Computed values

Formula  Symmetry  System  Method  Remark  Result
monoclinic hafnium oxide  -  Zr at the Hf position adjacent to Mg at the Hf position, charge -1, spin 1/2, about C1 symmetry, nucleus: O with 3 Hf at 2.03 to 2.16 Å, 2.82 Å from the atom with the most spin  HSE06  this charge is never the stable one  principal ¹⁷O hyperfine value (smallest in size) -0.10 MHz; principal ¹⁷O hyperfine value (middle in size) 0.25 MHz; principal ¹⁷O hyperfine value (largest in size) -19.3 MHz; core-polarization part of the isotropic ¹⁷O hyperfine coupling 5.31 MHz
solid Ir(C9H15O2)3 (C9H15O2 has SMILES CCCCC(C(C)=O)=C(C)[O-])  -  molecular solid, space group: P1̄, formula units per primitive cell: 2, packing: hypothetical, from the Co analog  rev-vdW-DF2  -  density 1.618 g/cm³
SiH₂I₂* dissociating to SiHI₂* + H* on Ni/Si-terminated NiSi(111) at 1.3 iPr-amd/nm²  -  1.54 nm² cell, iPr-amd: N,N'-diisopropylacetamidinate  optB88-vdW//rev-vdW-DF2  not checked against measurements; an adsorbed state may be short-lived  reaction energy (each species adsorbed separately) -1.06 eV
hafnon (hafnium silicate)  -  vacant O site adjacent to B at the Si position, charge +1, Cs symmetry, local vibrational mode: the highest of 3  HSE06 at r2SCAN's lattice  its lab check passed, but had no case like this  harmonic wavenumber 1262 cm-1
h-boron nitride  -  Mg at the B position, at the measured lattice, charge +1, spin 1, about C3v symmetry, nucleus: Mg with 4 N at 1.99 to 2.11 Å, part of the defect, 1.99 Å from the atom with the most spin  HSE06  the isotropic part lacks core polarization  isotropic ²⁵Mg hyperfine coupling a 7.75 MHz; axial ²⁵Mg hyperfine coupling b (A∥ = a + 2b) 0.15 MHz
aluminum nitride  -  Hg at the Al position, charge +1, spin 1, about Cs symmetry, nucleus: Al with 4 N at 1.87 to 1.89 Å, 1.89 Å from the atom with the most spin, mean of 2 alike  DD-PBE0 on HSE06 geometries  -  net spin on the atom (in its Voronoi cell) -0.001 electrons
β-gallium oxide  C2/m  Na at the Ga position, defect charge -2, Ga site with coordination number 6, local symmetry Cs  HSE06 at r2SCAN's lattice  -  bond length Na-O (the shortest at the defect, 80-site cell, one k-point) 2.114 Å
OH-terminated α-cristobalite SiO₂(101) with 4.9 OH nm⁻² as single silanols  -  reaction O-SiHMe2* + NH3 → O-SiMe2(NH2)* + H2 (co-reactant's ligand exchange; following O-H* + SiH2Me2 → O-SiHMe2* + H2; the grafted Si is bonded to one O of the surface), computational cell spanning 1.63 nm^2  HSE06-D3(BJ)//r2SCAN+rVV10  not checked against measurements  adsorption energy before reaction (negative if bound) -0.74 eV; reaction energy (from the separated reactants to the separated products) -0.84 eV; reaction energy (from the separated reactants to the adsorbed products, before desorption) -0.92 eV; desorption energy of the gaseous product 0.08 eV
transition state for Cl penetration into the Ti(0001) surface  -  between the most stable adsorbed and absorbed (≤ 2.15 Å deep) states of Cl, at 1.9 atoms/nm²  rev-vdW-DF2  magnetic, but relaxed without spin  vibrational frequency of Cl in the fixed host (lower of two modes across the path) 219 cm⁻¹; vibrational frequency of Cl in the fixed host (higher of two modes across the path) 342 cm⁻¹
InSe monolayer on a polar α-In₂Se₃ monolayer  -  1×1/1×1 stacking, polar layer strained to match, polarization pointing toward InSe on its tetrahedral side  optB86b-vdW  not checked against measurements; sensitive to the choice of valence shells  interlayer binding energy 19.10 meV/Å²; interlayer spacing between the facing atomic planes 2.960 Å
dissociation of adsorbed Ir(hfac)(CO)₂ into adsorbed Ir(CF₃C(O)CC(CF₃)O)(CO)₂ and adsorbed H on Ir(111) carrying 5.6 preadsorbed CO per nm²  -  1.61 nm² cell, hfac: hexafluoroacetylacetonate  harmonic transition-state theory on RPBE//rev-vdW-DF2  may be too fast, as any rise to the separated fragments isn't counted; the reactant is unbound in this method, so this means little  log10 of the forward rate constant in s⁻¹ (200 °C) 6.9; log10 of the forward rate constant in s⁻¹ (300 °C) 8.0; log10 of the forward rate constant in s⁻¹ (400 °C) 8.8
interstitial O atom near the interface of Al₂SiO₅ with GaN(0001)  -  0.4 Å into the amorphous Al2SiO5 from interface 2, the N face, (000-1), of GaN against Al2SiO5, bonded to 1 H + 1 N at charge 0, bonded to 2 Al at charge -2  HSE06  one site in one model; a metastable level; includes a wider rearrangement of the stack; the defect moves or rebonds away from this site; this method missed its lab check  transition level above valence band of amorphous Al2SiO5 (-1/-2) 1.48 eV; transition level below conduction band of amorphous Al2SiO5 (-1/-2) 4.24 eV
amorphous In-Ga-Zn oxide (In:Ga:Zn = 10:1:1)  -  O atom (bonded to 2 In and 1 Ga at 2.02 to 2.18 Å), defect-free, quenched sample 6  r2SCAN  such values missed their lab check; a learned potential made the glass  quadrupole coupling C_Q of ¹⁷O 4.69 MHz; field-gradient asymmetry η 0.14
dissociation of adsorbed SiBr₂I to adsorbed SiBrI and Br on Sc/Si-terminated ScSi(010) (unit cell with c < a < b)  -  -  optB88-vdW//rev-vdW-DF2  not checked against measurements  reaction energy (each species adsorbed separately) -1.00 eV
gallium nitride  -  Ga interstitial adjacent to P at the N position, charge +3, Cs symmetry, atom: the defect's P, with 5 Ga as neighbours  r2SCAN  -  on-site force constant (stiffest axis, with all other atoms held) 20.9 eV/Å²; on-site force constant (middle axis, with all other atoms held) 20.2 eV/Å²; on-site force constant (softest axis, with all other atoms held) 16.8 eV/Å²
In-Ga-O in the amorphous phase (In:Ga at. ratio 1:2)  -  O atom (bonded to 3 Ga; 3.24 Å from the defect) at an O vacancy with one H 2.3 Å away (charge -1; as H on metal; the missing O was bonded to 1 In and 3 Ga; the metals nearest to the vacant site are Ga at 1.6 Å, Ga at 1.7 Å, Ga at 2.3 Å, In at 2.7 Å and Ga at 3.3 Å)  LAK on r2SCAN geometries  such values missed their lab check; a learned potential made the glass; metals trap two of the electrons, and in HSE06 such forms are almost never as stable as charge +1  quadrupole coupling C_Q of ¹⁷O 6.58 MHz